Computed values

Within r2SCAN+SOC, MgHf (P4/nmm, tetragonal) (at the lattice parameters of HfCd) (remark: doubtful) is found to have a ⟨v_F⟩ of 4.151 10⁵ m/s.